Calculations on Be2PdS3 in P42/mmc with r²SCAN yield a theoretical density of 3.85 g/cm^3, an energy above the lowest-energy combination of other phases of 22 meV per atom and a cohesive energy (E$_{coh}$) of 4.38 eV per atom.
With r²SCAN, we obtain for RbSbF$_6$ in #148 a theoretical density of 4.14 g/cm^3 and a cohesive energy (E$_{coh}$) of 3.86 eV per atom.
With r²SCAN, we obtain for La4Ge3 in I-43d a theoretical density of 6.20 g/cm^3, a cohesive energy (E$_{coh}$) of 4.88 eV per atom and a N(E$_F$) of 0.02 per eV per atom.
Calculations on MgSe2 in Pnnm with r2SCAN+rVV10 yield a theoretical density of 4.41 g/cm^3, an energy above the lowest-energy combination of other phases of 44 meV per atom and a cohesive energy (E$_{coh}$) of 3.37 eV per atom.
Calculations on Pb2DyNbO6 in R3 with r²SCAN yield a theoretical density of 8.64 g/cm^3 and an energy above the lowest-energy combination of other phases of 64 meV per atom.
Calculations on Ag4TeS7 in Pm with r²SCAN yield a theoretical density of 5.09 g/cm^3, an energy above the lowest-energy combination of other phases of 26 meV per atom, a cohesive energy (E$_{coh}$) of 2.93 eV per atom and a N(E$_F$) of 0.43 per eV per atom.
Calculations on vacancy-ordered double perovskite PdCs2I6 with r2SCAN+rVV10 yield a theoretical density of 5.23 g/cm^3, an energy above the lowest-energy combination of other phases of -27 meV per atom and a cohesive energy (E$_{coh}$) of 2.58 eV per atom.
With r²SCAN, we obtain for delta-Ni$_2$Al$_3$ in #164 a theoretical density of 4.87 g/cm^3, an energy above the lowest-energy combination of other phases of -25 meV per atom, a cohesive energy (E$_{coh}$) of 4.66 eV per atom and a N(E$_F$) of 0.23 per eV per atom. In the lab, it shows a density of 4.9 g/cm³.
With r2SCAN+rVV10, we obtain for ScSeBr in #59 a theoretical density of 4.23 g/cm^3, an energy above the lowest-energy combination of other phases of 2 meV per atom and a cohesive energy (E$_{coh}$) of 4.76 eV per atom.
Calculations on Sr2ScTaO6 in C2/m with r²SCAN yield a theoretical density of 6.30 g/cm^3, an energy above the lowest-energy combination of other phases of -74 meV per atom and a cohesive energy (E$_{coh}$) of 6.76 eV per atom.
With r2SCAN+rVV10, we obtain for TlAuTe$_2$ in #127 a theoretical density of 8.64 g/cm^3, an energy above the lowest-energy combination of other phases of 7 meV per atom, a cohesive energy (E$_{coh}$) of 2.97 eV per atom and a N(E$_F$) of 0.04 per eV per atom.
Calculations on ordered Sc$_{0.5}$Al$_{0.5}$NbN$_2$ in #164 with r2SCAN+rVV10 yield a theoretical density of 6.46 g/cm^3, an energy above the lowest-energy combination of other phases of 57 meV per atom and a cohesive energy (E$_{coh}$) of 6.78 eV per atom.
With HSE, we obtain for Dy$_2$O$_2$Te in #15 a theoretical density of 8.38 g/cm^3.
With r²SCAN, we obtain for RbGeH$_3$ in #160 a theoretical density of 2.93 g/cm^3, an energy above the lowest-energy combination of other phases of 36 meV per atom and a cohesive energy (E$_{coh}$) of 2.48 eV per atom.
Calculations on Mg$_2$Al in #189 with r²SCAN yield a theoretical density of 2.06 g/cm^3, an energy above the lowest-energy combination of other phases of 27 meV per atom, a cohesive energy (E$_{coh}$) of 2.33 eV per atom and a N(E$_F$) of 0.37 per eV per atom.
Calculations on Li$_2$PdAg$_2$ in #123 with r²SCAN yield a theoretical density of 7.51 g/cm^3, an energy above the lowest-energy combination of other phases of 11 meV per atom, a cohesive energy (E$_{coh}$) of 2.84 eV per atom and a N(E$_F$) of 0.23 per eV per atom.
With r²SCAN, we obtain for NiPS4 in P-1 a theoretical density of 2.93 g/cm^3, an energy above the lowest-energy combination of other phases of 50 meV per atom and a cohesive energy (E$_{coh}$) of 3.61 eV per atom.
Calculations on K$_2$InTaSe$_4$ in #121 with r2SCAN+rVV10 yield a theoretical density of 4.70 g/cm^3 and a cohesive energy (E$_{coh}$) of 4.01 eV per atom.
Calculations on K2Se3 in Cmc21 with r2SCAN+rVV10 yield a theoretical density of 3.50 g/cm^3, an energy above the lowest-energy combination of other phases of -40 meV per atom and a cohesive energy (E$_{coh}$) of 2.95 eV per atom. In the lab, it shows a density of 3.31 g/cm³ (directly measured, not X-ray density).
With r2SCAN+rVV10, we obtain for CuFeS$_2$ in #122 a theoretical density of 4.29 g/cm^3 and a cohesive energy (E$_{coh}$) of 4.33 eV per atom. When it is measured, the density is 4.2 g/cm³ (tetragonal, 298 K).
With r²SCAN, we obtain for Ca$_4$GeSeS$_4$ in #31 a theoretical density of 3.15 g/cm^3 and a cohesive energy (E$_{coh}$) of 4.63 eV per atom.
With r²SCAN, we obtain for K2OSeCl4 in P4mm a theoretical density of 2.37 g/cm^3, an energy above the lowest-energy combination of other phases of -12 meV per atom and a cohesive energy (E$_{coh}$) of 2.96 eV per atom.
Calculations on TlInBr$_2$ in #51 with optB86b-vdW yield a theoretical density of 6.10 g/cm^3 and an energy above the lowest-energy combination of other phases of 7 meV per atom.
Calculations on PdCu2Zn in P4/mmm with r²SCAN yield a theoretical density of 9.72 g/cm^3, an energy above the lowest-energy combination of other phases of 24 meV per atom, a cohesive energy (E$_{coh}$) of 3.61 eV per atom and a N(E$_F$) of 0.20 per eV per atom.